PtAl2 (Fm-3m) (fluorite structure, [100] tension at a constant hydrostatic pressure of 4 GPa, other stress components relaxed, stress and strain relative to the hydrostatic state) was studied in GGA-PBEsol (remark: past the first instability in r2SCAN), where its true tensile stress (at 10% tensile strain) equals 7.88 GPa, its true tensile stress (at 12.5% tensile strain) equals 9.53 GPa, its true tensile stress (at 15% tensile strain) equals 11.6 GPa, its true tensile stress (at 17.5% tensile strain) equals 13.5 GPa, its true tensile stress (at 20% tensile strain) equals 15.9 GPa and its true tensile stress (at 22.5% tensile strain) equals 18.5 GPa.

Within RPBE, VAl3 (I4/mmm) (D022 structure, in tension along [100], other stresses relaxed) (remark: past the first instability in r2SCAN) is found to have a true tensile stress (at 13.8% tensile strain) of 17.8 GPa, a true tensile stress (at 14.4% tensile strain) of 17.7 GPa and a true tensile stress (at 15% tensile strain) of 16.5 GPa.

Ni3Si (Pm-3m) (L1_2 phase, under uniaxial tensile stress along [110]) was studied in r²SCAN (remark: past the first instability in r2SCAN), where its true tensile stress (at 12.5% tensile strain) equals 14.5 GPa.

Within GGA-PBEsol, an ordered alloy with B on 1 of 8 N sites in TiN (Fm-3m) (neutral Ti8N7B cell of symmetry Fm-3m, in tension along [100], other stresses relaxed) is found to have a true tensile stress (at 1% tensile strain) of 5.26 GPa, a true tensile stress (at 2.5% tensile strain) of 12.1 GPa, a true tensile stress (at 5% tensile strain) of 21.1 GPa, a true tensile stress (at 7.5% tensile strain) of 27.3 GPa, a true tensile stress (at 10% tensile strain) of 31.1 GPa and a true tensile stress (at 12.5% tensile strain) of 32.7 GPa.

ZrC (Fm-3m) (tensile loading in the [110] direction, uniaxial stress state) was studied in GGA-PBEsol (remark: past the first instability in r2SCAN), where its true tensile stress (at 15% tensile strain) equals 42.6 GPa, its true tensile stress (at 17.5% tensile strain) equals 46.5 GPa, its true tensile stress (at 20% tensile strain) equals 49.5 GPa, its true tensile stress (at 22.5% tensile strain) equals 51.8 GPa, its true tensile stress (at 25% tensile strain) equals 53.3 GPa and its true tensile stress (at 27.5% tensile strain) equals 54.2 GPa.

Within GGA-PBEsol, an ordered alloy with Cu on 1 of 16 W sites in W (Im-3m) (neutral W15Cu cell of symmetry Pm-3m, in tension along [100], other stresses relaxed) is found to have a true tensile stress (at 1% tensile strain) of 3.62 GPa, a true tensile stress (at 2.5% tensile strain) of 8.55 GPa, a true tensile stress (at 5% tensile strain) of 15.5 GPa, a true tensile stress (at 7.5% tensile strain) of 20.6 GPa, a true tensile stress (at 10% tensile strain) of 23.0 GPa and a true tensile stress (at 12.5% tensile strain) of 23.3 GPa.

Within RPBE, ordered Te-for-N substitution (1 per 8 N sites) in AlN (P63mc) (wurtzite phase, neutral Al8N7Te cell with P3m1 symmetry, under uniaxial tensile stress in the [0001] direction) is found to have a true tensile stress (at 8.8% tensile strain) of 18.0 GPa.

Within r²SCAN, BP (F-43m) (tensile loading in the [110] direction, uniaxial stress state) (remark: past the first instability in r2SCAN) is found to have a true tensile stress (at 22.5% tensile strain) of 43.4 GPa, a true tensile stress (at 25% tensile strain) of 43.9 GPa, a true tensile stress (at 27.5% tensile strain) of 44.1 GPa, a true tensile stress (at 30% tensile strain) of 43.9 GPa and a true tensile stress (at 32.5% tensile strain) of 43.2 GPa.

Within RPBE, AuSn (P63/mmc) (NiAs prototype, [0001] tensile loading, all other stresses zero) is found to have a true tensile stress (at 7.5% tensile strain) of 2.81 GPa and a true tensile stress (at 10% tensile strain) of 2.61 GPa.

Within r²SCAN, CuI (F-43m) (in tension along [100], other stresses relaxed) (remark: past the first instability in r2SCAN) is found to have a true tensile stress (at 60% tensile strain) of 14.9 GPa, a true tensile stress (at 62.5% tensile strain) of 14.9 GPa, a true tensile stress (at 65% tensile strain) of 14.9 GPa, a true tensile stress (at 67.5% tensile strain) of 14.9 GPa and a true tensile stress (at 70% tensile strain) of 14.8 GPa.

Within r²SCAN, TaSi2 (P6222) (C40 phase, under uniaxial tensile stress along [0001]) (remark: past the first instability in r2SCAN) is found to have a true tensile stress (at 17.5% tensile strain) of 37.7 GPa, a true tensile stress (at 20% tensile strain) of 38.1 GPa, a true tensile stress (at 22.5% tensile strain) of 37.6 GPa and a true tensile stress (at 25% tensile strain) of 36.6 GPa.

Within r²SCAN, TiO2 (P42/mnm) (rutile-type, tension parallel to [100] (other stress components fully relaxed)) (remark: past the first instability in r2SCAN) is found to have a true tensile stress (at 17.5% tensile strain) of 27.6 GPa, a true tensile stress (at 20% tensile strain) of 30.0 GPa, a true tensile stress (at 22.5% tensile strain) of 31.8 GPa, a true tensile stress (at 25% tensile strain) of 32.6 GPa, a true tensile stress (at 27.5% tensile strain) of 33.2 GPa and a true tensile stress (at 30% tensile strain) of 33.1 GPa.

Ordered Os-for-Ru substitution (1 per 16 Ru sites) in Ru (P63/mmc) (charge-neutral Ru15Os cell with P-6m2 symmetry, under [0001] uniaxial tensile stress, remaining stresses zero) was studied in RPBE, where its true tensile stress (at 1% tensile strain) equals 5.20 GPa, its true tensile stress (at 2.5% tensile strain) equals 12.5 GPa, its true tensile stress (at 5% tensile strain) equals 23.5 GPa, its true tensile stress (at 7.5% tensile strain) equals 32.8 GPa, its true tensile stress (at 8.8% tensile strain) equals 36.4 GPa and its true tensile stress (at 10% tensile strain) equals 39.0 GPa.

FeAl (Pm-3m) (in tension along [110], other stresses relaxed) was studied in r²SCAN (remark: a lower, probably false magnetic state was set aside; run without spin, though a magnetic state lies lower at the highest stress), where its true tensile stress (at 1% tensile strain) equals 3.10 GPa, its true tensile stress (at 2.5% tensile strain) equals 7.51 GPa and its true tensile stress (at 5% tensile strain) equals 14.3 GPa.

AlSb (F-43m) (tensile loading in the [100] direction, uniaxial stress state) was studied in RPBE, where its true tensile stress (at 15% tensile strain) equals 8.84 GPa, its true tensile stress (at 17.5% tensile strain) equals 10.2 GPa, its true tensile stress (at 20% tensile strain) equals 11.3 GPa, its true tensile stress (at 22.5% tensile strain) equals 12.3 GPa, its true tensile stress (at 25% tensile strain) equals 12.9 GPa and its true tensile stress (at 27.5% tensile strain) equals 13.3 GPa.

Within GGA-PBEsol, Si3N4 (P31c) (α-Si3N4-type, uniaxial-stress tension in the [0001] direction, remaining stresses relaxed) is found to have a true tensile stress (at 15% tensile strain) of 44.3 GPa, a true tensile stress (at 17.5% tensile strain) of 48.8 GPa, a true tensile stress (at 20% tensile strain) of 52.4 GPa, a true tensile stress (at 22.5% tensile strain) of 55.2 GPa, a true tensile stress (at 25% tensile strain) of 56.9 GPa and a true tensile stress (at 27.5% tensile strain) of 57.0 GPa.